Relaxed structures from a DFT study of Hf on Ga's site next to Li on Ga's site in Ga2O3 (C2/m)

They can include metastable forms and reference structures, such as a clean host or a free molecule. Learned potentials proposed many of the starting structures, and made any amorphous part.

A periodic cell (Ga66HfLiO102, charge -1), relaxed in DD-r2SCAN (26.5% exact exchange):
170
Lattice="-3.3153 -4.5262 -11.2031 -1.3831 -12.0698 5.6015 -10.7797 6.0349 -5.6015" pbc="T T T"
Ga -13.381 1.507 -15.15
O -12.942 -4.536 -13.398
O -12.958 -1.515 -13.391
O -12.92 1.518 -13.388
Ga -10.056 0.023 -12.852
Ga -10.09 -3.013 -12.849
O -9.115 -4.532 -12.565
O -9.109 -1.513 -12.571
Ga -13.32 -6.037 -12.251
Ga -13.298 -3.03 -12.246
Ga -13.263 0.003 -12.242
O -11.43 -6.041 -11.572
O -5.326 -4.545 -11.556
O -11.429 -3.024 -11.566
O -11.416 -0.011 -11.558
O -13.474 -7.543 -10.86
O -7.373 -6.044 -10.852
O -13.471 -4.531 -10.853
O -7.374 -3.063 -10.835
O -13.461 -1.511 -10.85
Ga -11.587 -10.58 -10.168
Ga -11.602 -7.544 -10.189
Ga -5.486 -6.027 -10.171
Ga -11.603 -4.518 -10.184
Ga -5.498 -3.01 -10.165
Ga -11.59 -1.507 -10.169
Ga -11.575 1.502 -10.166
O -9.712 -4.515 -9.854
O -9.705 -7.546 -9.839
O -3.588 -6.033 -9.839
O -9.711 -1.516 -9.827
O -9.69 1.494 -9.827
Ga -8.719 -9.086 -9.636
Ga -8.724 -6.019 -9.608
Ga -8.706 -3.012 -9.566
Ga -8.683 -0.016 -9.575
O -11.972 -9.051 -9.06
O -11.948 -12.083 -9.017
O -5.808 -7.527 -9.013
O -11.956 -6.028 -9.041
O -5.829 -4.53 -9.012
O -11.948 -3.018 -9.019
O -5.815 -1.523 -8.999
O -11.942 0 -9.012
O -11.92 3.013 -9.007
O -8.127 -9.038 -7.946
O -8.12 -12.193 -7.842
O -8.269 -5.965 -7.837
O -8.266 -3.003 -7.796
O -8.269 0.002 -7.791
Ga -5.408 -13.579 -7.254
Ga -11.564 -9.112 -7.287
Ga -5.312 -7.54 -7.261
Ga -11.552 -6.009 -7.278
Ga -5.384 -4.523 -7.253
Ga -11.485 -3.013 -7.26
Ga -11.475 0 -7.255
Ga -5.466 -10.566 -7.222
Ga -5.388 -1.509 -7.248
Ga -11.468 3.017 -7.246
O -4.425 -12.067 -6.982
O -10.529 -10.533 -7.006
O -4.4 -9.076 -6.978
O -10.609 -7.553 -7.015
O -4.372 -6.013 -6.969
O -10.51 -4.535 -6.981
O -10.496 -1.511 -6.968
O -10.491 1.506 -6.961
O -10.484 4.526 -6.97
O -4.402 -3.018 -6.948
Li -8.58 -10.699 -6.695
Hf -8.603 -7.659 -6.691
Ga -8.579 -13.534 -6.645
Ga -8.607 -4.485 -6.633
Ga -2.519 -3.014 -6.627
Ga -8.599 -1.494 -6.647
Ga -8.595 1.504 -6.638
O -6.632 -7.499 -5.96
O -12.822 -6.026 -5.95
O -6.717 -4.517 -5.968
O -6.721 -1.51 -5.96
O -6.69 -13.627 -5.94
O -6.651 -10.546 -5.852
O -12.829 -9.043 -5.941
O -6.728 1.5 -5.946
O -8.74 -12.211 -5.193
O -8.752 -5.975 -5.227
O -2.67 -4.522 -5.243
O -8.765 -3.01 -5.249
O -2.685 -1.501 -5.23
O -8.766 -0.005 -5.241
O -8.757 3.012 -5.242
O -8.735 -8.948 -5.116
Ga -6.916 -12.056 -4.589
Ga -12.973 -7.547 -4.555
Ga -6.881 -3.011 -4.574
Ga -6.893 0.003 -4.558
Ga -6.889 3.013 -4.553
Ga -6.874 -9.116 -4.524
Ga -6.855 -6.026 -4.548
O -11.074 -7.542 -4.251
O -11.071 -4.531 -4.253
O -11.072 -1.51 -4.253
O -4.976 -15.101 -4.227
O -4.995 -12.08 -4.208
O -4.975 -9.048 -4.202
O -4.967 -6.019 -4.237
O -4.988 -3.01 -4.234
O -5.001 0.009 -4.226
O -11.064 1.513 -4.245
Ga -3.989 -4.512 -3.954
Ga -10.099 -3.018 -3.958
Ga -10.097 -0.002 -3.951
Ga -10.076 3.016 -3.952
Ga -4.012 -13.582 -3.946
Ga -4.014 -10.572 -3.949
Ga -10.104 -9.067 -3.927
Ga -3.999 -7.539 -3.948
Ga -10.09 -6.033 -3.947
Ga -4.013 -1.495 -3.945
O -7.25 -10.583 -3.357
O -7.172 -7.535 -3.409
O -7.214 -4.514 -3.417
O -7.232 -1.513 -3.417
O -7.245 1.502 -3.405
O -3.546 -13.577 -2.18
O -3.549 -10.566 -2.182
O -9.648 -9.054 -2.171
O -3.542 -7.539 -2.188
O -9.629 -6.038 -2.193
O -3.536 -4.518 -2.198
O -9.639 -3.019 -2.2
O -3.551 -1.505 -2.188
O -3.553 1.489 -2.177
Ga -6.771 -4.521 -1.656
Ga -6.786 -1.509 -1.655
Ga -6.771 -10.564 -1.617
Ga -6.758 -7.539 -1.64
O -5.783 -9.053 -1.355
O -5.777 -6.022 -1.371
O -11.868 -4.528 -1.376
O -5.789 -3.011 -1.36
O -5.791 -12.074 -1.329
Ga -3.909 -12.066 -1.025
Ga -3.892 -9.048 -1.031
Ga -9.973 -7.545 -1.034
Ga -3.88 -6.034 -1.043
Ga -9.98 -4.527 -1.045
Ga -3.883 -3.015 -1.048
Ga -3.897 0.009 -1.03
O -2.023 -9.055 -0.365
O -8.103 -7.546 -0.369
O -2.015 -6.03 -0.359
O -8.104 -4.523 -0.376
O -2.013 -3.012 -0.356
O -10.141 -6.043 0.344
O -4.048 -4.521 0.322
O -4.068 -10.557 0.371
O -4.058 -7.538 0.352
Ga -2.192 -10.563 1.039
Ga -2.197 -7.541 1.049
Ga -2.183 -4.524 1.047
O -6.387 -9.058 1.344
O -6.382 -6.066 1.325
Ga -5.394 -10.55 1.671
Ga -5.371 -7.562 1.687
O -2.526 -12.074 2.193
O -2.493 -9.066 2.177
O -2.501 -6.029 2.186
Ga -2.076 -12.07 3.956

A periodic cell (Ga66HfLiO102, charge +1, net moment 2 μB), relaxed in r2SCAN:
170
Lattice="-3.3555 -4.5596 -11.2827 -1.3864 -12.1589 5.6413 -10.8701 6.0794 -5.6413" pbc="T T T"
Ga -13.533 -1.522 -15.256
Ga -13.54 1.519 -15.246
O -13.044 -4.56 -13.489
O -13.065 -1.521 -13.488
O -13.051 1.529 -13.483
Ga -10.184 -3.053 -12.948
Ga -10.199 -0.025 -12.93
O -9.19 -4.569 -12.663
O -9.197 -1.531 -12.65
Ga -13.398 -6.081 -12.333
Ga -13.399 -3.042 -12.326
Ga -13.414 0.002 -12.335
O -11.515 -6.084 -11.639
O -5.392 -4.564 -11.639
O -11.519 -3.036 -11.643
O -11.545 -0.01 -11.644
O -13.569 -7.61 -10.921
O -7.442 -6.085 -10.942
O -13.575 -4.558 -10.929
O -7.45 -3.046 -10.927
O -13.583 -1.522 -10.924
Ga -11.699 -10.643 -10.238
Ga -11.691 -7.597 -10.235
Ga -5.558 -6.081 -10.238
Ga -11.696 -4.546 -10.245
Ga -5.56 -3.046 -10.236
Ga -11.687 -1.515 -10.238
Ga -11.763 1.528 -10.25
O -9.797 1.507 -10.02
O -9.777 -7.593 -9.872
O -3.653 -6.082 -9.906
O -9.79 -4.537 -9.923
O -9.774 -1.502 -9.907
Ga -8.805 -9.146 -9.716
Ga -8.793 -6.047 -9.681
Ga -8.788 -3.024 -9.627
Ga -8.753 0.004 -9.618
O -12.025 -12.154 -9.065
O -12.031 -9.134 -9.073
O -5.912 -7.605 -9.073
O -12.057 -6.067 -9.097
O -5.917 -4.564 -9.08
O -12.038 -3.029 -9.078
O -5.918 -1.525 -9.078
O -12.033 0.011 -9.084
O -12.074 3.028 -9.078
O -8.331 -9.205 -7.941
O -8.318 -6.007 -7.898
O -8.322 -3.012 -7.852
O -8.358 -12.168 -7.836
O -8.33 0.027 -7.846
Ga -5.439 -13.682 -7.302
Ga -5.417 -10.655 -7.312
Ga -11.676 -9.149 -7.289
Ga -5.376 -7.596 -7.315
Ga -11.662 -6.031 -7.319
Ga -5.461 -4.557 -7.307
Ga -11.575 -3.024 -7.303
Ga -5.456 -1.518 -7.307
Ga -11.572 0.01 -7.311
Ga -11.585 3.054 -7.319
O -10.705 -7.595 -7.051
O -10.552 1.541 -7.102
O -4.429 -12.174 -7.022
O -4.429 -9.132 -7.03
O -4.438 -6.057 -7.025
O -10.59 -4.559 -7.024
O -4.469 -3.038 -7.016
O -10.579 -1.505 -7.018
O -10.58 4.559 -7.017
O -10.632 -10.639 -6.851
Ga -8.669 -13.701 -6.685
Hf -8.707 -7.638 -6.701
Ga -8.683 -4.499 -6.68
Ga -2.573 -3.029 -6.682
Ga -8.674 -1.503 -6.691
Ga -8.637 -10.687 -6.64
Ga -8.677 1.505 -6.634
O -6.777 -13.689 -6.001
O -6.739 -10.686 -6.006
O -12.963 -9.138 -5.984
O -6.704 -7.561 -6.003
O -12.938 -6.051 -5.991
O -6.798 -4.557 -6.001
O -6.792 -1.504 -6.002
O -6.786 1.547 -6.019
O -8.821 -12.179 -5.275
O -8.74 -9.185 -5.343
O -2.743 -4.567 -5.288
O -8.843 -3.029 -5.285
O -2.705 -1.516 -5.281
O -8.839 0.01 -5.281
O -8.839 3.044 -5.268
O -8.85 -6.055 -5.245
Ga -6.919 -12.178 -4.593
Ga -6.951 -9.157 -4.561
Ga -13.045 -7.595 -4.568
Ga -6.937 -6.065 -4.565
Ga -6.952 -3.031 -4.593
Ga -6.943 -0.004 -4.585
Ga -6.942 3.041 -4.588
O -5.038 -15.199 -4.26
O -5.021 -12.169 -4.259
O -5.041 -9.131 -4.267
O -11.192 -7.609 -4.294
O -5.041 -6.082 -4.254
O -11.175 -4.563 -4.255
O -5.047 -3.03 -4.267
O -11.159 -1.527 -4.267
O -5.04 0.002 -4.27
O -11.154 1.515 -4.304
Li -10.125 -9.085 -4.094
Ga -4.032 -13.687 -3.972
Ga -4.035 -10.644 -3.977
Ga -4.05 -7.608 -3.984
Ga -4.066 -4.555 -3.978
Ga -10.177 -3.054 -3.972
Ga -4.039 -1.516 -3.986
Ga -10.176 -0.008 -3.969
Ga -10.233 -6.127 -3.945
O -7.289 -10.666 -3.417
O -7.3 -7.61 -3.435
O -7.293 -4.549 -3.431
O -7.308 -1.519 -3.437
O -7.295 1.518 -3.441
O -3.56 -13.681 -2.2
O -3.57 -10.643 -2.203
O -9.773 -9.107 -2.204
O -3.573 -7.602 -2.211
O -9.702 -6.073 -2.186
O -3.572 -4.561 -2.216
O -9.683 -3.041 -2.205
O -3.572 -1.524 -2.214
O -3.577 1.514 -2.207
Ga -6.804 -10.644 -1.651
Ga -6.818 -7.595 -1.661
Ga -6.835 -4.556 -1.66
Ga -6.832 -1.525 -1.668
O -5.835 -12.17 -1.365
O -5.829 -9.115 -1.374
O -5.838 -6.074 -1.368
O -11.961 -4.561 -1.369
O -5.838 -3.042 -1.358
Ga -3.917 -6.083 -1.063
Ga -3.918 -3.042 -1.068
Ga -3.92 -0.006 -1.058
Ga -3.934 -12.16 -1.033
Ga -3.919 -9.12 -1.046
Ga -10.077 -7.556 -1.003
Ga -10.053 -4.547 -1.049
O -2.036 -9.109 -0.356
O -8.178 -7.622 -0.374
O -2.028 -6.07 -0.368
O -2.033 -3.043 -0.361
O -8.16 -4.564 -0.344
O -4.084 -4.562 0.33
O -4.101 -10.624 0.358
O -4.09 -7.587 0.359
O -10.225 -6.082 0.377
Ga -2.199 -7.601 1.046
Ga -2.2 -4.562 1.043
Ga -2.213 -10.635 1.062
O -6.424 -9.122 1.373
O -6.445 -6.106 1.373
Ga -5.429 -10.64 1.663
Ga -5.423 -7.61 1.662
O -2.593 -12.148 2.219
O -2.568 -9.11 2.211
O -2.54 -6.079 2.2
Ga -2.093 -12.152 3.978

A periodic cell (Ga66HfLiO102, net moment 1 μB), relaxed in r2SCAN:
170
Lattice="-3.3555 -4.5596 -11.2827 -1.3864 -12.1589 5.6413 -10.8701 6.0794 -5.6413" pbc="T T T"
Ga -13.514 1.518 -15.256
O -13.043 -4.564 -13.492
O -13.058 -1.519 -13.487
O -13.031 1.529 -13.486
Ga -10.189 -3.051 -12.947
Ga -10.188 -0.011 -12.947
O -9.198 -4.571 -12.657
O -9.199 -1.53 -12.663
Ga -13.42 -6.078 -12.336
Ga -13.405 -3.046 -12.333
Ga -13.392 0.005 -12.329
O -11.526 -6.085 -11.649
O -5.388 -4.567 -11.635
O -11.526 -3.042 -11.643
O -11.523 -0.007 -11.636
O -13.584 -7.603 -10.934
O -7.444 -6.086 -10.934
O -13.582 -4.562 -10.93
O -7.45 -3.073 -10.913
O -13.577 -1.517 -10.926
Ga -11.7 -10.656 -10.257
Ga -11.699 -7.598 -10.258
Ga -5.548 -6.075 -10.239
Ga -11.704 -4.552 -10.247
Ga -5.552 -3.039 -10.233
Ga -11.695 -1.52 -10.232
Ga -11.69 1.518 -10.234
O -9.763 1.515 -9.955
O -9.79 -7.598 -9.904
O -3.638 -6.078 -9.906
O -9.799 -4.545 -9.921
O -9.796 -1.522 -9.903
Ga -8.796 -9.144 -9.702
Ga -8.803 -6.059 -9.676
Ga -8.793 -3.033 -9.623
Ga -8.764 -0.013 -9.642
O -12.051 -12.168 -9.082
O -12.069 -9.128 -9.117
O -5.888 -7.587 -9.073
O -12.064 -6.076 -9.1
O -5.903 -4.562 -9.077
O -12.058 -3.04 -9.076
O -5.884 -1.529 -9.075
O -12.042 0.005 -9.076
O -12.025 3.039 -9.075
O -8.233 -9.118 -7.986
O -8.301 -12.25 -7.889
O -8.34 -6.009 -7.892
O -8.338 0.007 -7.853
O -8.331 -3.023 -7.848
Ga -5.432 -13.678 -7.296
Ga -5.482 -10.636 -7.266
Ga -11.664 -9.174 -7.342
Ga -5.367 -7.591 -7.312
Ga -11.651 -6.056 -7.325
Ga -5.443 -4.553 -7.306
Ga -11.585 -3.037 -7.304
Ga -5.443 -1.517 -7.306
Ga -11.574 0.001 -7.303
Ga -11.571 3.041 -7.298
O -10.696 -7.616 -7.059
O -4.45 -12.154 -7.027
O -10.606 -10.643 -7.021
O -4.431 -9.131 -7.027
O -4.421 -6.054 -7.02
O -10.603 -4.57 -7.023
O -4.449 -3.037 -7.009
O -10.589 -1.522 -7.014
O -10.581 1.52 -7.025
O -10.579 4.562 -7.021
Li -8.619 -10.71 -6.657
Hf -8.677 -7.701 -6.744
Ga -8.686 -4.516 -6.677
Ga -2.551 -3.038 -6.679
Ga -8.677 -1.503 -6.693
Ga -8.674 1.517 -6.685
Ga -8.676 -13.684 -6.642
O -6.762 -13.702 -6.002
O -12.927 -9.123 -5.987
O -6.698 -7.564 -6
O -12.929 -6.07 -5.985
O -6.781 -4.553 -6.006
O -6.784 -1.517 -6.005
O -6.789 1.513 -5.992
O -6.71 -10.63 -5.909
O -8.835 -6.019 -5.264
O -2.702 -4.555 -5.284
O -8.842 -3.03 -5.286
O -2.709 -1.519 -5.273
O -8.843 -0.002 -5.284
O -8.838 3.037 -5.281
O -8.817 -12.287 -5.247
O -8.813 -9.029 -5.176
Ga -6.963 -12.142 -4.623
Ga -6.93 -9.174 -4.564
Ga -13.079 -7.594 -4.584
Ga -6.921 -6.067 -4.578
Ga -6.943 -3.033 -4.604
Ga -6.952 -0.001 -4.594
Ga -6.959 3.029 -4.594
O -5.024 -15.207 -4.263
O -11.166 -7.589 -4.28
O -5.017 -6.068 -4.263
O -11.18 -4.548 -4.265
O -5.035 -3.034 -4.267
O -11.168 -1.518 -4.268
O -5.044 0.003 -4.256
O -11.162 1.521 -4.27
O -5.034 -12.17 -4.241
O -5.019 -9.119 -4.233
Ga -4.04 -13.683 -3.971
Ga -4.043 -10.65 -3.975
Ga -10.179 -9.117 -3.957
Ga -4.036 -7.597 -3.975
Ga -10.182 -6.064 -3.971
Ga -4.033 -4.549 -3.983
Ga -10.176 -3.035 -3.98
Ga -4.049 -1.512 -3.976
Ga -10.176 0 -3.974
Ga -10.168 3.038 -3.976
O -7.319 -10.659 -3.394
O -7.251 -7.593 -3.44
O -7.285 -4.548 -3.439
O -7.303 -1.524 -3.443
O -7.313 1.512 -3.433
O -3.562 -13.68 -2.195
O -3.566 -10.645 -2.196
O -9.72 -9.121 -2.19
O -3.563 -7.597 -2.203
O -9.698 -6.081 -2.208
O -3.555 -4.554 -2.217
O -9.7 -3.04 -2.211
O -3.566 -1.52 -2.208
O -3.584 1.509 -2.189
Ga -6.82 -7.596 -1.663
Ga -6.824 -4.556 -1.669
Ga -6.837 -1.526 -1.671
Ga -6.827 -10.642 -1.639
O -5.833 -9.118 -1.365
O -5.828 -6.072 -1.372
O -11.958 -4.564 -1.385
O -5.832 -3.038 -1.371
O -5.837 -12.162 -1.349
Ga -3.913 -6.075 -1.061
Ga -10.054 -4.559 -1.053
Ga -3.914 -3.039 -1.06
Ga -3.94 -12.159 -1.036
Ga -3.926 -9.119 -1.047
Ga -10.059 -7.599 -1.046
Ga -3.926 -0.003 -1.045
O -8.168 -7.604 -0.369
O -2.034 -6.077 -0.353
O -8.164 -4.561 -0.371
O -2.033 -3.036 -0.354
O -2.044 -9.117 -0.35
O -10.224 -6.088 0.347
O -4.081 -4.559 0.324
O -4.104 -10.631 0.373
O -4.094 -7.591 0.354
Ga -2.222 -10.631 1.055
Ga -2.207 -7.589 1.054
Ga -2.204 -4.559 1.061
O -6.442 -9.132 1.358
O -6.444 -6.1 1.361
Ga -5.443 -7.616 1.635
Ga -5.437 -10.636 1.684
O -2.562 -12.154 2.212
O -2.571 -9.106 2.216
O -2.545 -6.079 2.219
Ga -2.091 -12.157 3.983

A periodic cell (Ga66HfLiO102, charge -1), relaxed in r2SCAN:
170
Lattice="-3.3555 -4.5596 -11.2827 -1.3864 -12.1589 5.6413 -10.8701 6.0794 -5.6413" pbc="T T T"
Ga -13.504 1.519 -15.255
O -13.05 -4.569 -13.492
O -13.065 -1.526 -13.485
O -13.029 1.529 -13.483
Ga -10.184 -3.034 -12.943
Ga -10.151 0.026 -12.946
O -9.202 -4.564 -12.656
O -9.196 -1.522 -12.663
Ga -13.439 -6.082 -12.338
Ga -13.416 -3.051 -12.333
Ga -13.381 0.003 -12.329
O -11.532 -6.085 -11.651
O -5.382 -4.577 -11.636
O -11.531 -3.046 -11.646
O -11.518 -0.011 -11.637
O -13.592 -7.598 -10.939
O -7.444 -6.088 -10.931
O -13.589 -4.565 -10.931
O -7.446 -3.082 -10.915
O -13.58 -1.522 -10.928
Ga -11.704 -7.6 -10.26
Ga -11.705 -4.552 -10.254
Ga -11.688 -10.658 -10.239
Ga -5.541 -6.072 -10.241
Ga -5.554 -3.032 -10.236
Ga -11.691 -1.518 -10.24
Ga -11.677 1.513 -10.236
O -9.792 -7.602 -9.906
O -3.628 -6.077 -9.906
O -9.799 -4.549 -9.921
O -9.798 -1.527 -9.894
O -9.776 1.505 -9.895
Ga -8.8 -9.153 -9.703
Ga -8.803 -6.064 -9.672
Ga -8.785 -3.035 -9.631
Ga -8.761 -0.017 -9.642
O -12.061 -12.172 -9.082
O -12.083 -9.118 -9.123
O -5.875 -7.583 -9.077
O -12.066 -6.074 -9.104
O -5.895 -4.563 -9.076
O -12.06 -3.041 -9.083
O -5.881 -1.533 -9.064
O -12.054 0 -9.076
O -12.033 3.035 -9.071
O -8.204 -9.107 -8
O -8.187 -12.275 -7.893
O -8.339 -6.016 -7.89
O -8.331 -3.028 -7.851
O -8.334 0.001 -7.846
Ga -5.459 -13.679 -7.306
Ga -5.516 -10.644 -7.273
Ga -11.659 -9.182 -7.339
Ga -5.365 -7.595 -7.313
Ga -11.648 -6.056 -7.33
Ga -5.435 -4.556 -7.307
Ga -11.583 -3.037 -7.314
Ga -5.439 -1.519 -7.302
Ga -11.572 -0.001 -7.308
Ga -11.566 3.038 -7.299
O -10.614 -10.612 -7.056
O -10.694 -7.611 -7.064
O -4.468 -12.156 -7.033
O -4.443 -9.142 -7.029
O -4.415 -6.057 -7.02
O -10.599 -4.569 -7.032
O -4.445 -3.039 -6.999
O -10.586 -1.523 -7.019
O -10.581 1.517 -7.013
O -10.574 4.559 -7.022
Ga -8.655 -13.633 -6.695
Li -8.656 -10.773 -6.737
Hf -8.679 -7.718 -6.744
Ga -8.683 -4.522 -6.68
Ga -2.546 -3.036 -6.675
Ga -8.674 -1.507 -6.695
Ga -8.67 1.514 -6.687
O -6.75 -13.724 -5.98
O -12.934 -9.11 -5.981
O -6.696 -7.559 -6.002
O -12.926 -6.071 -5.99
O -6.776 -4.552 -6.009
O -6.78 -1.521 -6
O -6.786 1.511 -5.988
O -6.716 -10.622 -5.896
O -8.827 -6.022 -5.267
O -2.698 -4.556 -5.282
O -8.84 -3.033 -5.288
O -2.713 -1.513 -5.27
O -8.84 -0.005 -5.28
O -8.832 3.035 -5.282
O -8.815 -12.291 -5.236
O -8.812 -9.015 -5.162
Ga -6.976 -12.144 -4.621
Ga -6.934 -9.18 -4.56
Ga -13.078 -7.603 -4.585
Ga -6.917 -6.071 -4.581
Ga -6.94 -3.033 -4.605
Ga -6.952 0.003 -4.59
Ga -6.947 3.035 -4.586
O -5.02 -15.212 -4.255
O -11.165 -7.598 -4.279
O -5.012 -6.065 -4.266
O -11.162 -4.565 -4.281
O -5.032 -3.033 -4.262
O -11.163 -1.521 -4.281
O -5.045 0.007 -4.254
O -11.154 1.525 -4.272
O -5.04 -12.169 -4.236
O -5.019 -9.115 -4.231
Ga -4.048 -13.682 -3.972
Ga -4.051 -10.649 -3.975
Ga -10.185 -9.133 -3.955
Ga -4.035 -7.595 -3.974
Ga -10.172 -6.078 -3.974
Ga -4.026 -4.547 -3.98
Ga -10.182 -3.041 -3.984
Ga -4.049 -1.507 -3.971
Ga -10.18 -0.002 -3.976
Ga -10.158 3.039 -3.978
O -7.321 -10.659 -3.385
O -7.242 -7.591 -3.435
O -7.283 -4.548 -3.442
O -7.301 -1.524 -3.441
O -7.314 1.513 -3.43
O -3.568 -13.677 -2.195
O -3.57 -10.643 -2.197
O -9.715 -9.121 -2.188
O -3.563 -7.595 -2.203
O -9.697 -6.083 -2.209
O -3.557 -4.552 -2.213
O -9.707 -3.042 -2.214
O -3.572 -1.517 -2.203
O -3.575 1.501 -2.192
Ga -6.813 -7.594 -1.655
Ga -6.825 -4.554 -1.67
Ga -6.84 -1.519 -1.669
Ga -6.826 -10.641 -1.635
O -5.83 -9.12 -1.368
O -5.824 -6.066 -1.384
O -11.962 -4.562 -1.387
O -5.835 -3.033 -1.372
O -5.838 -12.162 -1.342
Ga -3.911 -6.079 -1.051
Ga -10.059 -4.561 -1.053
Ga -3.915 -3.037 -1.057
Ga -3.94 -12.155 -1.034
Ga -3.924 -9.114 -1.039
Ga -10.051 -7.601 -1.044
Ga -3.928 0.009 -1.039
O -2.039 -9.122 -0.364
O -8.165 -7.602 -0.37
O -2.03 -6.075 -0.359
O -8.166 -4.557 -0.376
O -2.029 -3.035 -0.356
O -10.219 -6.087 0.344
O -4.079 -4.554 0.323
O -4.099 -10.635 0.372
O -4.09 -7.593 0.353
Ga -2.207 -10.641 1.048
Ga -2.212 -7.596 1.057
Ga -2.198 -4.557 1.057
O -6.428 -6.113 1.336
O -6.434 -9.126 1.355
Ga -5.434 -10.629 1.684
Ga -5.409 -7.619 1.705
O -2.552 -12.163 2.209
O -2.519 -9.132 2.192
O -2.526 -6.073 2.204
Ga -2.086 -12.159 3.982

A periodic cell (Ga66HfLiO102, charge +1, net moment 2 μB), relaxed in HSEsol:
170
Lattice="-3.3306 -4.5281 -11.1936 -1.3762 -12.0749 5.5968 -10.7897 6.0374 -5.5968" pbc="T T T"
Ga -13.435 -1.512 -15.137
Ga -13.444 1.511 -15.125
O -12.949 -4.528 -13.379
O -12.972 -1.511 -13.382
O -12.96 1.518 -13.375
Ga -10.106 -3.03 -12.844
Ga -10.119 -0.021 -12.825
O -9.12 -4.537 -12.561
O -9.127 -1.52 -12.547
Ga -13.298 -6.039 -12.232
Ga -13.299 -3.02 -12.226
Ga -13.316 0.001 -12.238
O -11.434 -3.013 -11.551
O -11.461 -0.008 -11.552
O -11.431 -6.041 -11.546
O -5.35 -4.535 -11.549
O -7.384 -6.043 -10.856
O -13.467 -7.557 -10.836
O -13.474 -4.525 -10.843
O -7.392 -3.027 -10.841
O -13.482 -1.511 -10.838
Ga -11.611 -10.568 -10.155
Ga -11.605 -7.544 -10.151
Ga -5.518 -6.039 -10.159
Ga -11.61 -4.514 -10.165
Ga -5.519 -3.024 -10.157
Ga -11.6 -1.503 -10.159
Ga -11.693 1.518 -10.175
O -9.717 1.493 -9.948
O -9.705 -7.542 -9.801
O -3.625 -6.04 -9.835
O -9.718 -4.508 -9.848
O -9.698 -1.491 -9.829
Ga -8.74 -9.083 -9.639
Ga -8.728 -6.008 -9.606
Ga -8.723 -3.007 -9.553
Ga -8.673 -0.008 -9.538
O -11.93 -12.071 -8.994
O -11.94 -9.073 -9.002
O -5.863 -7.552 -9.003
O -11.968 -6.023 -9.027
O -5.868 -4.532 -9.01
O -11.943 -3.006 -9.006
O -5.874 -1.513 -9.008
O -11.932 0.015 -9.013
O -11.981 3.004 -9.009
O -8.271 -9.143 -7.877
O -8.301 -12.084 -7.774
O -8.255 -5.965 -7.836
O -8.262 -2.994 -7.79
O -8.273 0.025 -7.777
Ga -5.377 -10.582 -7.252
Ga -5.338 -7.545 -7.256
Ga -11.577 -5.989 -7.26
Ga -11.481 0.012 -7.252
Ga -11.501 3.03 -7.263
Ga -11.585 -9.09 -7.229
Ga -5.421 -4.526 -7.247
Ga -11.487 -3.003 -7.243
Ga -5.416 -1.508 -7.248
O -10.465 1.533 -7.052
O -4.395 -12.09 -6.965
O -4.395 -9.07 -6.973
O -10.626 -7.543 -7.016
O -4.407 -6.017 -6.97
O -10.51 -4.528 -6.968
O -4.437 -3.017 -6.959
O -10.498 -1.494 -6.959
O -10.495 4.523 -6.968
O -10.556 -10.566 -6.777
Ga -8.602 -13.607 -6.633
Ga -8.579 -10.612 -6.589
Hf -8.647 -7.583 -6.642
Ga -8.618 -4.471 -6.625
Ga -2.554 -3.006 -6.63
Ga -8.609 -1.5 -6.634
Ga -8.615 1.476 -6.556
O -6.727 -13.595 -5.954
O -6.693 -10.612 -5.958
O -6.655 -7.51 -5.953
O -6.748 -4.525 -5.952
O -6.742 -1.493 -5.953
O -6.738 1.535 -5.971
O -12.872 -9.082 -5.939
O -12.848 -6.003 -5.948
O -8.677 -9.125 -5.297
O -8.751 -12.097 -5.233
O -8.783 -6.006 -5.202
O -2.731 -4.538 -5.248
O -8.776 -3.007 -5.243
O -2.681 -1.507 -5.241
O -8.772 0.005 -5.231
O -8.774 3.022 -5.231
Ga -6.866 -12.092 -4.559
Ga -6.9 -3.011 -4.557
Ga -6.888 3.02 -4.552
Ga -6.9 -9.095 -4.525
Ga -12.943 -7.541 -4.536
Ga -6.889 -6.024 -4.527
Ga -6.887 -0.006 -4.545
O -11.115 -7.545 -4.281
O -11.071 1.504 -4.273
O -5.002 -15.091 -4.229
O -4.984 -12.084 -4.229
O -5.005 -9.068 -4.236
O -5.008 -6.042 -4.222
O -11.095 -4.528 -4.221
O -5.01 -3.007 -4.235
O -11.078 -1.516 -4.234
O -5 0.001 -4.237
Li -10.066 -9 -4.082
Ga -4.022 -7.555 -3.954
Ga -4.005 -1.506 -3.956
Ga -4.003 -13.591 -3.943
Ga -4.006 -10.569 -3.948
Ga -10.168 -6.086 -3.917
Ga -4.043 -4.524 -3.946
Ga -10.103 -3.033 -3.941
Ga -10.106 -0.009 -3.933
O -7.233 -10.592 -3.387
O -7.247 -7.56 -3.406
O -7.234 -4.516 -3.403
O -7.249 -1.509 -3.408
O -7.237 1.508 -3.414
O -3.537 -13.586 -2.184
O -3.55 -10.567 -2.187
O -9.72 -9.054 -2.19
O -3.551 -7.549 -2.194
O -9.635 -6.031 -2.167
O -3.548 -4.53 -2.199
O -9.613 -3.017 -2.188
O -3.546 -1.514 -2.195
O -3.553 1.504 -2.188
Ga -6.779 -1.514 -1.651
Ga -6.75 -10.572 -1.635
Ga -6.764 -7.541 -1.646
Ga -6.783 -4.523 -1.643
O -5.791 -12.087 -1.351
O -5.786 -9.051 -1.36
O -5.792 -6.03 -1.356
O -11.871 -4.532 -1.356
O -5.793 -3.02 -1.345
Ga -3.885 -6.041 -1.054
Ga -3.888 -3.021 -1.058
Ga -3.904 -12.076 -1.026
Ga -3.889 -9.056 -1.037
Ga -10.005 -7.488 -0.979
Ga -9.976 -4.512 -1.042
Ga -3.889 -0.006 -1.049
O -2.022 -9.044 -0.354
O -8.123 -7.573 -0.376
O -2.011 -6.027 -0.366
O -2.017 -3.023 -0.358
O -8.102 -4.533 -0.341
O -4.051 -4.53 0.327
O -4.071 -10.548 0.354
O -4.057 -7.533 0.355
O -10.15 -6.038 0.379
Ga -2.184 -7.549 1.036
Ga -2.184 -4.531 1.033
Ga -2.199 -10.562 1.051
O -6.375 -9.059 1.36
O -6.396 -6.064 1.355
Ga -5.387 -10.567 1.649
Ga -5.382 -7.558 1.647
O -2.575 -12.063 2.2
O -2.548 -9.047 2.193
O -2.517 -6.038 2.182
Ga -2.075 -12.07 3.944
Ga -2.066 -9.061 3.949
